DFT results

## L12 Fe3Ga (space group Pm-3m), -1.5% uniaxial strain along [111]
MN15-L results
magnetic moment: 1.9 μ_B/atom

## Co$_{3}$Fe$_{2}$Mn (space group C2/m)
PBEsol results
magnetic moment: 2.1 μ_B/atom

## Ag2Ni2TeO6 (space group C2/m)
r2SCAN results
magnetic moment: 0.4 μ_B/atom

## CrCdSi$_{4}$O$_{10}$ (space group P4/ncc)
TASK results
magnetic moment: 0.3 μ_B/atom

## MnFeSn (space group Pnma), -3.6% biaxial strain in the (001) plane
PBEsol results
magnetic moment: 1.6 μ_B/atom

## MnLa$_{2}$ZnO$_{6}$ (space group R$\bar{3}$)
HSE06 results
magnetic moment: 0.3 μ_B/atom

## GaCo$_{4}$Mn$_{3}$ (space group Cmmm)
r2SCAN results
magnetic moment: 1.6 μ_B/atom

## Fe2Pt3Pd2 (space group C2/m)
optPBE-vdW results
magnetic moment: 1.0 μ_B/atom

## ReNaF$_{6}$ (space group R$\bar{3}$m)
PBEsol results
magnetic moment: 0.2 μ_B/atom

## Nb3VAs4Te4 (space group C2)
PBEsol results
magnetic moment: 0.1 μ_B/atom

## RuCo2GeSi2 (space group Amm2)
r2SCAN results
magnetic moment: 0.3 μ_B/atom

## PtRhMnMg (space group F$\bar{4}$3m)
rMS-RPBEl results
magnetic moment: 1.1 μ_B/atom

## MgCrSi4O10 (space group P4/ncc)
r2SCAN results
magnetic moment: 0.2 μ_B/atom

## CdCoMn$_{2}$ (space group F$\bar{4}$3m)
MVS results
remark: not the ground state
magnetic moment: 2.2 μ_B/atom

## YMnCuP2 (space group I-4m2)
PBEsol+SOC results
remark: not the ground state
magnetic moment: 0.3 μ_B/atom

## Ce2GeCl2 (space group P-3m1), at 4 GPa
r2SCAN+D3(BJ) results
magnetic moment: 0.4 μ_B/atom